Formula, Space group, System, Functional, Remark, Result, measured
fluorite-type PbF2, -, -, PBE, -, cell parameter a 5.995 Å; ρ_calc 7.560 g cm⁻³; mean nearest-neighbour distance 2.596 Å, "a = 5.951 Å (cubic, single crystal), density = 7.763 g/cm³ (fluorite, single crystal, 291 K)"
BaZrGe2, #31, +1% uniaxial strain parallel to [010], LDA, -, calculated E_gap 0.00 eV, -
InF3, #221, using the ScF3 cell parameters, PBEsol, doubtful, hole effective mass mh* harmonically averaged over directions 0.845 m₀, -
Pb3STe2, #164, -, PBE, -, atomic volume 32.4 A^3/atom, -
ordered AlSe0.5S0.5, #187, -, PBE+D3(BJ), without LO-TO splitting, ω_max(Γ) 484 1/cm, -
MgInAlO4, #74, (001)-plane biaxial strain: -2.25%, r2SCAN+D3(BJ), -, calculated Eg^dir 3.598 eV, -
Bi2FeAlO6, #146, -, LDA, doubtful, hole effective mass mh* harmonically averaged over directions 5.283 m₀, -
ordered WS1.5Se0.5, -, "isolated sheet, +0.5% uniaxial strain along the shortest lattice vector", r²SCAN, doubtful, ionisation energy 5.52 eV, -
VWMoS6, -, isolated sheet, LDA, -, E_form -1.02 eV/atom, -
GeSnO3, #38, -, PBEsol0, -, calculated E_gap 2.52 eV, -
FeS2, Pnnm, on the lattice of FeSe2, PBE, doubtful, hole effective mass mh* harmonically averaged over directions 2.067 m₀, -
SnPb4SSe4, #107, +1% uniaxial strain parallel to [100], rev-vdW-DF2, -, unit cell dimension c 30.48 Å; ρ_calc 7.554 g cm⁻³; mean nearest-neighbour distance 3.017 Å; min. Pb–1NN distance 2.976 Å; maximum first-shell Pb–neighbour separation r_max 3.143 Å; average strain perpendicular to the loading direction -0.368 %, -
ordered Ta0.2Nb0.8C, #12, -3% uniaxial strain parallel to [010], PBEsol, -, cell parameter a 10.55 Å; b-axis length 3.049 Å; unit cell dimension c 7.777 Å; ρ_calc 9.392 g cm⁻³; mean nearest-neighbour distance 2.202 Å; min. C–1NN distance 2.194 Å, -
NiTa2, #225, -, PBE, without LO-TO splitting, ω_max(Γ) 199 1/cm, -
W2Al, #136, -, MACE-MPA-0 (machine-learned potential), -, E_form -0.02 eV/atom, -
Ga2AlP3, #36, (100)-plane biaxial strain: +0.8%, PBEsol, -, maximum first-shell Ga–neighbour separation r_max 2.379 Å; ε⊥ (normal to the (100) plane) -0.467 %, -
BaSr2Sn3O9, P4/mmm, -, r2SCAN+rVV10, doubtful, hole effective mass mh* harmonically averaged over directions 1.471 m₀, -
Hf2GeSiO8, #82, (110)-plane biaxial strain: -1.2%, PBEsol, doubtful, hole effective mass mh* harmonically averaged over directions 1.429 m₀, -
V4BiO10, #12, -, r²SCAN, -, magnetization M 0.20 μ_B/atom, -
ordered Hf0.25Zr0.75N, #123, -, PBEsol, -, density of states at the Fermi level 0.312 states/eV per atom, -
Ti3MoN2, #5, -, PBEsol, -, atomic volume 12.2 A^3/atom, -
Ga3N2P, #186, at 1.5 GPa, PBEsol, -, relative volume change -1.110 %, -
MnGeO4, #65, -, RPBE, not the ground state, largest local magnetic moment (spin contribution) 2.664 μ_B, -
Fe2O3, #167, (0001)-plane biaxial strain: -1%, revPBE, -, magnetization M 0.40 μ_B/atom, "unstrained Fe2O3 (α (hematite), R-3c): saturation moment per atom = 0.002 μB (in a saturating field, along perpendicular to [111], weak ferromagnetic moment of canted antiferromagnet)"
AuMnF4, #140, -, PBE+U, -, atomic volume 13.4 A^3/atom, -
Ba3HfTi2O9, #65, -, PBE, -, atomic volume 13.7 A^3/atom, -
TiTa2Nb5C4, #156, -, PBEsol, -, average DOS within approximately ±0.4 eV of the Fermi level 0.523 states/eV per atom, -
orthorhombic CuSe2, -, (001)-plane biaxial strain: +1.6%, PBE+D3(BJ), -, average DOS within approximately ±0.2 eV of the Fermi level 0.483 states/eV per atom, -
Pb5SSe2Te2, #44, -, PBEsol, -, ρ_calc 8.231 g cm⁻³; mean nearest-neighbour distance 3.042 Å; cell parameter a 4.377 Å; b-axis length 6.231 Å; unit cell dimension c 21.91 Å; mean Pb-site bond distance (CN = 6) 3.107 Å, -
Sr2HfPbO6, #38, -, HSE06, -, calculated Eg^dir 3.029 eV, -
TaWSSe3, #156, (0001)-plane biaxial strain: -0.75%, PBE+D3(BJ), -, ε⊥ (normal to the (0001) plane) 0.202 %, -
IrO2, #136, -, r²SCAN, -, lowest optical phonon frequency at Γ (imaginary shown as negative) 179.3 1/cm, -